LAK on r2SCAN geometries run on amorphous oxide with a metal composition of In:Ga:Zn = 1:4:1, H atom (nearest O at 0.995 and 2.49 Å; its O has Zn at 1.89 Å (which has 4 O), Ga at 2.03 Å (5 O), Ga at 2.29 Å (5 O)) at interstitial H (charge 0; as a hydroxyl; nearest metals Ga at 2.1 Å, Ga at 2.4 Å, Zn at 2.4 Å, Ga at 2.6 Å and Ga at 3.3 Å) (remark: not checked against measurements; a learned potential made the glass; it may ionize in a larger cell; this form is never the stable one in HSE06) finished: isotropic part of the ¹H hyperfine tensor = -15.2 MHz, ¹H A-tensor principal value (smallest by absolute value) = 39.6 MHz, A_mid(¹H) (hyperfine principal value of intermediate magnitude) = -42.4 MHz, ¹H HFCC (largest-magnitude principal component) = -42.7 MHz
HSE06 on r2SCAN geometries run on amorphous oxide with a metal composition of In:Ga:Zn = 2:3:1, H atom (no metal; nearest O at 2.39 and 2.41 Å; H at 0.748 Å) at an O vacancy holding two H (charge +1; as H2; the missing O was bonded to 1 In, 2 Ga and 1 Zn; nearest metals Ga at 2.1 Å, Ga at 2.3 Å, In at 2.4 Å, Zn at 2.8 Å and Ga at 3.4 Å) (remark: not checked against measurements; a learned potential made the glass; this form is never the stable one in HSE06) finished: isotropic part of the ¹H hyperfine tensor = 12.5 MHz, ¹H A-tensor principal value (smallest by absolute value) = 9.0 MHz, A_mid(¹H) (hyperfine principal value of intermediate magnitude) = 11.6 MHz, ¹H HFCC (largest-magnitude principal component) = 16.8 MHz
LAK on r2SCAN geometries run on amorphous oxide with a metal composition of In:Ga:Zn = 2:1:3, H atom (neighbours Zn at 1.69 Å (which has 3 O), In at 2.10 Å (4 O); nearest O at 2.75 and 2.83 Å) at an O vacancy holding one H (charge 0; as H on metal; the missing O was bonded to 2 In, 1 Ga and 1 Zn; nearest metals Zn at 2.1 Å, In at 2.2 Å, In at 2.2 Å, Ga at 2.2 Å and Zn at 3.4 Å) (remark: not checked against measurements; a learned potential made the glass; this form is never the stable one in HSE06) finished: isotropic part of the ¹H hyperfine tensor = 122 MHz, ¹H A-tensor principal value (smallest by absolute value) = 117 MHz, A_mid(¹H) (hyperfine principal value of intermediate magnitude) = 119 MHz, ¹H HFCC (largest-magnitude principal component) = 129 MHz
LAK on r2SCAN geometries run on non-crystalline In-Ga oxide of metal composition In:Ga = 2:1, H atom (neighbours Ga at 1.83 Å (which has 4 O), In at 2.03 Å (4 O), In at 2.43 Å (5 O); nearest O at 2.47 and 2.56 Å) at an O vacancy holding one H (charge 0; as H on metal; the missing O was bonded to 2 In and 1 Ga; nearest metals Ga at 1.9 Å, In at 2.2 Å, In at 2.3 Å, In at 3.4 Å and In at 3.5 Å) (remark: not checked against measurements; a learned potential made the glass; this form is never the stable one in HSE06) finished: isotropic part of the ¹H hyperfine tensor = 25.9 MHz, ¹H A-tensor principal value (smallest by absolute value) = 23.2 MHz, A_mid(¹H) (hyperfine principal value of intermediate magnitude) = 24.0 MHz, ¹H HFCC (largest-magnitude principal component) = 30.4 MHz
r2SCAN run on low-density amorphous InGaZnO4 (5.53 g/cm³), H atom (neighbours Zn at 1.75 Å (which has 2 O), Zn at 1.77 Å (3 O); nearest O at 2.61 and 2.91 Å) at an O vacancy holding two H (charge +1; as two H on metals; the missing O was bonded to 1 Ga and 2 Zn; nearest metals Zn at 1.8 Å, Ga at 2.2 Å, Zn at 2.5 Å, Zn at 3.3 Å and Ga at 3.7 Å) (remark: a learned potential made the glass; the structure isn't a minimum in HSE06; this form is never the stable one in HSE06) finished: isotropic part of the ¹H hyperfine tensor = 434 MHz, ¹H A-tensor principal value (smallest by absolute value) = 433 MHz, A_mid(¹H) (hyperfine principal value of intermediate magnitude) = 434 MHz, ¹H HFCC (largest-magnitude principal component) = 436 MHz
HSE06 on r2SCAN geometries run on amorphous Ga2O3, H atom (nearest O at 0.996 and 2.70 Å; its O has Ga at 1.91 Å (which has 5 O), Ga at 2.02 Å (6 O), Ga at 2.33 Å (5 O)) at interstitial H (charge 0; as a hydroxyl; nearest metals Ga at 2.1 Å, Ga at 2.5 Å, Ga at 2.6 Å, Ga at 3.0 Å and Ga at 3.0 Å) (remark: not checked against measurements; a learned potential made the glass; it may ionize in a larger cell; this form is never the stable one in HSE06) finished: isotropic part of the ¹H hyperfine tensor = -6 MHz, ¹H A-tensor principal value (smallest by absolute value) = -27.2 MHz, A_mid(¹H) (hyperfine principal value of intermediate magnitude) = -30.9 MHz, ¹H HFCC (largest-magnitude principal component) = 40.2 MHz
HSE06 on r2SCAN geometries run on amorphous Ga-Zn oxide (Ga:Zn = 5:1), H atom (neighbours Ga at 1.59 Å (which has 3 O), Ga at 1.90 Å (5 O); nearest O at 2.58 and 2.66 Å) at an O vacancy holding one H (charge 0; as H on metal; the missing O was bonded to 3 Ga; nearest metals Ga at 1.8 Å, Ga at 2.0 Å, Ga at 2.1 Å, Ga at 3.2 Å and Ga at 3.4 Å) (remark: not checked against measurements; a learned potential made the glass; it may ionize in a larger cell; this form is never the stable one in HSE06) finished: isotropic part of the ¹H hyperfine tensor = 34.2 MHz, ¹H A-tensor principal value (smallest by absolute value) = 24.1 MHz, A_mid(¹H) (hyperfine principal value of intermediate magnitude) = 26.3 MHz, ¹H HFCC (largest-magnitude principal component) = 52.3 MHz
r2SCAN run on non-crystalline In-Zn oxide of metal composition In:Zn = 1:2, H atom (neighbours Zn at 1.64 Å (which has 3 O), Zn at 1.73 Å (3 O); nearest O at 2.65 and 2.77 Å) at an O vacancy holding one H (charge 0; as H on metal; the missing O was bonded to 1 In and 3 Zn; nearest metals Zn at 2.0 Å, Zn at 2.2 Å, Zn at 2.3 Å, In at 2.4 Å and Zn at 2.7 Å) (remark: not checked against measurements; a learned potential made the glass; it may ionize in a larger cell; this form is never the stable one in HSE06) finished: isotropic part of the ¹H hyperfine tensor = 30.7 MHz, ¹H A-tensor principal value (smallest by absolute value) = 27.3 MHz, A_mid(¹H) (hyperfine principal value of intermediate magnitude) = 27.7 MHz, ¹H HFCC (largest-magnitude principal component) = 37.0 MHz
HSE06 on r2SCAN geometries run on amorphous Ga-Zn oxide (Ga:Zn = 1:1), H atom (neighbours Zn at 1.66 Å (which has 3 O), Zn at 1.68 Å (3 O); nearest O at 2.45 and 2.49 Å) at an O vacancy holding one H (charge 0; as H on metal; the missing O was bonded to 1 Ga and 3 Zn; nearest metals Zn at 2.0 Å, Zn at 2.0 Å, Ga at 2.0 Å, Zn at 2.1 Å and Zn at 3.6 Å) (remark: not checked against measurements; a learned potential made the glass; this form is never the stable one in HSE06) finished: isotropic part of the ¹H hyperfine tensor = 2.6 MHz, ¹H A-tensor principal value (smallest by absolute value) = 1.5 MHz, A_mid(¹H) (hyperfine principal value of intermediate magnitude) = 1.8 MHz, ¹H HFCC (largest-magnitude principal component) = 4.6 MHz
HSE06 on r2SCAN geometries run on amorphous Ga-Zn oxide (Ga:Zn = 1:5), H atom (neighbours Zn at 1.68 Å (which has 3 O), Zn at 1.75 Å (3 O); nearest O at 2.90 and 2.93 Å) at an O vacancy holding one H (charge 0; as H on metal; the missing O was bonded to 1 Ga and 2 Zn; nearest metals Zn at 1.8 Å, Zn at 2.1 Å, Zn at 2.7 Å, Zn at 2.8 Å and Ga at 2.8 Å) (remark: not checked against measurements; a learned potential made the glass; the structure isn't a minimum in HSE06; this form is never the stable one in HSE06) finished: isotropic part of the ¹H hyperfine tensor = 4.5 MHz, ¹H A-tensor principal value (smallest by absolute value) = 3.4 MHz, A_mid(¹H) (hyperfine principal value of intermediate magnitude) = 4.0 MHz, ¹H HFCC (largest-magnitude principal component) = 6.1 MHz
HSE06 on r2SCAN geometries run on amorphous oxide with a metal composition of In:Ga:Zn = 5:1:6, H atom (neighbours Zn at 1.65 Å (which has 3 O), In at 1.88 Å (5 O); nearest O at 2.44 and 2.66 Å) at an O vacancy holding one H (charge 0; as H on metal; the missing O was bonded to 1 In and 3 Zn; nearest metals Zn at 1.9 Å, Zn at 2.0 Å, In at 2.2 Å, Zn at 2.2 Å and Zn at 3.1 Å) (remark: not checked against measurements; a learned potential made the glass; it may ionize in a larger cell; this form is never the stable one in HSE06) finished: isotropic part of the ¹H hyperfine tensor = 23.8 MHz, ¹H A-tensor principal value (smallest by absolute value) = 21.7 MHz, A_mid(¹H) (hyperfine principal value of intermediate magnitude) = 22.1 MHz, ¹H HFCC (largest-magnitude principal component) = 27.6 MHz
LAK on r2SCAN geometries run on amorphous In-Ga-Zn oxide (In:Ga:Zn = 10:1:1), H atom (neighbours In at 1.87 Å (which has 5 O), In at 2.14 Å (4 O); nearest O at 2.56 and 2.77 Å) at an O vacancy holding one H (charge 0; as H on metal; the missing O was bonded to 3 In; nearest metals In at 2.1 Å, In at 2.1 Å, In at 3.1 Å, In at 3.7 Å and Ga at 3.7 Å) (remark: not checked against measurements; a learned potential made the glass; it may ionize in a larger cell; this form is never the stable one in HSE06) finished: isotropic part of the ¹H hyperfine tensor = 10.5 MHz, ¹H A-tensor principal value (smallest by absolute value) = 9.8 MHz, A_mid(¹H) (hyperfine principal value of intermediate magnitude) = 10.1 MHz, ¹H HFCC (largest-magnitude principal component) = 11.6 MHz
r2SCAN run on amorphous oxide with a metal composition of In:Ga:Zn = 1:3:2, H atom (neighbours Ga at 1.62 Å (which has 3 O); nearest O at 2.58 and 2.60 Å) at an O vacancy holding one H (charge 0; as H on metal; the missing O was bonded to 1 In and 3 Ga; nearest metals Ga at 1.7 Å, In at 2.2 Å, Ga at 2.3 Å, Ga at 2.4 Å and Ga at 3.0 Å) (remark: not checked against measurements; a learned potential made the glass; this form is never the stable one in HSE06) finished: isotropic part of the ¹H hyperfine tensor = 95 MHz, ¹H A-tensor principal value (smallest by absolute value) = 89.0 MHz, A_mid(¹H) (hyperfine principal value of intermediate magnitude) = 90.0 MHz, ¹H HFCC (largest-magnitude principal component) = 105 MHz
LAK on r2SCAN geometries run on amorphous oxide with a metal composition of In:Ga:Zn = 1:1:4, H atom (neighbours Zn at 1.78 Å (which has 4 O), Zn at 1.79 Å (3 O); nearest O at 2.38 and 2.42 Å) with the most spin in its sphere at interstitial H (charge 0; as H on metal; nearest metals Zn at 1.8 Å, Zn at 1.8 Å, Ga at 3.1 Å, In at 3.1 Å and Zn at 3.2 Å) (remark: a learned potential made the glass; the structure isn't a minimum in HSE06; this form is never the stable one in HSE06) finished: isotropic part of the ¹H hyperfine tensor = 676 MHz, ¹H A-tensor principal value (smallest by absolute value) = 673 MHz, A_mid(¹H) (hyperfine principal value of intermediate magnitude) = 676 MHz, ¹H HFCC (largest-magnitude principal component) = 677 MHz
r2SCAN run on non-crystalline Ga-Zn oxide of metal composition Ga:Zn = 2:1, H that isn't a hydroxyl's at an O vacancy holding one H (charge 0; with one electron trapped on metals) (remark: not checked against measurements; a learned potential made the glass; such forms are almost never the stable ones; some sites may ionize in a larger cell) finished: mean ¹H A_iso over 14 sites = 52 MHz, minimum isotropic ¹H hyperfine coupling constant over 14 sites = 1 MHz, maximum isotropic ¹H hyperfine coupling constant over 14 sites = 146 MHz, 1σ scatter of the ¹H Fermi contact coupling over 14 sites = 53 MHz, isotropic ¹H hyperfine coupling (mean over the 6 sites where it's bonded to 2 Ga) = 82 MHz, isotropic ¹H hyperfine coupling (mean over the 7 sites where it's bonded to 1 Ga and 1 Zn) = 28 MHz
r2SCAN run on amorphous oxide with a metal composition of In:Ga:Zn = 2:1:1, H atom (neighbours Zn at 1.69 Å (which has 4 O), In at 2.07 Å (5 O); nearest O at 2.32 and 2.45 Å) at interstitial H (charge 0; as H on metal; nearest metals Zn at 1.7 Å, In at 2.1 Å, Zn at 2.6 Å, In at 2.8 Å and In at 3.0 Å) (remark: a learned potential made the glass; the structure isn't a minimum in HSE06; this form is never the stable one in HSE06) finished: isotropic part of the ¹H hyperfine tensor = 561 MHz, ¹H A-tensor principal value (smallest by absolute value) = 559 MHz, A_mid(¹H) (hyperfine principal value of intermediate magnitude) = 561 MHz, ¹H HFCC (largest-magnitude principal component) = 564 MHz
HSE06 on r2SCAN geometries run on non-crystalline In-Zn oxide of metal composition In:Zn = 1:3, H atom (neighbours Zn at 1.63 Å (which has 3 O), Zn at 1.70 Å (3 O); nearest O at 2.42 and 2.44 Å) at interstitial H (charge 0; as H on metal; nearest metals Zn at 1.6 Å, Zn at 1.7 Å, Zn at 2.8 Å, In at 2.9 Å and Zn at 3.4 Å) (remark: a learned potential made the glass; the structure isn't a minimum in HSE06; this form is never the stable one in HSE06) finished: isotropic part of the ¹H hyperfine tensor = 427 MHz, ¹H A-tensor principal value (smallest by absolute value) = 426 MHz, A_mid(¹H) (hyperfine principal value of intermediate magnitude) = 427 MHz, ¹H HFCC (largest-magnitude principal component) = 429 MHz
HSE06 on r2SCAN geometries run on non-crystalline In-Ga oxide of metal composition In:Ga = 1:1, H atom (neighbours In at 1.77 Å (which has 4 O), In at 1.91 Å (5 O); nearest O at 2.34 and 2.67 Å) at an O vacancy holding one H (charge 0; as H on metal; the missing O was bonded to 3 In and 1 Ga; nearest metals In at 1.6 Å, Ga at 2.2 Å, In at 2.3 Å, In at 3.3 Å and Ga at 3.6 Å) (remark: not checked against measurements; a learned potential made the glass; this form is never the stable one in HSE06) finished: isotropic part of the ¹H hyperfine tensor = 12.3 MHz, ¹H A-tensor principal value (smallest by absolute value) = 10.8 MHz, A_mid(¹H) (hyperfine principal value of intermediate magnitude) = 11.4 MHz, ¹H HFCC (largest-magnitude principal component) = 14.7 MHz
HSE06 on r2SCAN geometries run on amorphous In-Ga-Zn oxide (In:Ga:Zn = 3:1:2), H that isn't a hydroxyl's at interstitial H (charge 0; with a neutral H atom or a hole on O) (remark: a learned potential made the glass; such forms are almost never the stable ones; most sites ionize in HSE06) finished: mean ¹H A_iso over 9 sites = 882 MHz, minimum isotropic ¹H hyperfine coupling constant over 9 sites = 442 MHz, maximum isotropic ¹H hyperfine coupling constant over 9 sites = 1315 MHz, 1σ scatter of the ¹H Fermi contact coupling over 9 sites = 274 MHz, isotropic ¹H hyperfine coupling (mean over the 3 sites where it's bonded to 1 In and 1 Zn) = 802 MHz, isotropic ¹H hyperfine coupling (mean over the 3 sites where it's bonded to 2 Zn) = 752 MHz
r2SCAN run on amorphous In-Ga-Zn oxide (In:Ga:Zn = 2:1:2), H atom (neighbours Zn at 1.66 Å (which has 4 O); nearest O at 2.66 and 2.68 Å) with the most spin in its sphere at interstitial H (charge 0; as H on metal; nearest metals Zn at 1.7 Å, Ga at 3.0 Å, Zn at 3.4 Å, In at 3.4 Å and In at 3.5 Å) (remark: a learned potential made the glass; the structure isn't a minimum in HSE06; this form is never the stable one in HSE06) finished: isotropic part of the ¹H hyperfine tensor = 931 MHz, ¹H A-tensor principal value (smallest by absolute value) = 930 MHz, A_mid(¹H) (hyperfine principal value of intermediate magnitude) = 931 MHz, ¹H HFCC (largest-magnitude principal component) = 933 MHz
HSE06 on r2SCAN geometries run on amorphous In-Ga-Zn oxide (In:Ga:Zn = 1:3:6), H atom (neighbours Zn at 1.82 Å (which has 3 O), Ga at 1.85 Å (4 O), In at 2.05 Å (5 O); nearest O at 2.44 and 2.51 Å) at an O vacancy holding one H (charge 0; as H on metal; the missing O was bonded to 1 In, 1 Ga and 2 Zn; nearest metals Zn at 1.7 Å, Zn at 1.9 Å, Ga at 2.2 Å, In at 2.3 Å and Zn at 2.8 Å) (remark: not checked against measurements; a learned potential made the glass; it may ionize in a larger cell; this form is never the stable one in HSE06) finished: isotropic part of the ¹H hyperfine tensor = 101 MHz, ¹H A-tensor principal value (smallest by absolute value) = 91.0 MHz, A_mid(¹H) (hyperfine principal value of intermediate magnitude) = 95.0 MHz, ¹H HFCC (largest-magnitude principal component) = 115 MHz